Computed values

r2SCAN run on Au5CdAl2 (Immm) finished: ⟨V_Bader⟩(Au) = 23.6 Å^3, ⟨V_Bader⟩(Cd) = 16.7 Å^3, ⟨V_Bader⟩(Al) = 6.7 Å^3
r2SCAN run on hexagonal beryllium (#194) finished: ⟨V_Bader⟩(Be) = 3.1 Å^3
r2SCAN run on cubic Tl4HgU3O12 (#229) finished: ⟨V_Bader⟩(Tl) = 25.5 Å^3, ⟨V_Bader⟩(Hg) = 18.1 Å^3, ⟨V_Bader⟩(U) = 14.0 Å^3, ⟨V_Bader⟩(O) = 13.7 Å^3
r2SCAN+rVV10 run on monoclinic LaAcIn2Se4 (#10) finished: ⟨V_Bader⟩(La) = 22.6 Å^3, ⟨V_Bader⟩(In) = 31.1 Å^3, ⟨V_Bader⟩(Ac) = 25.8 Å^3, ⟨V_Bader⟩(Se) = 37.1 Å^3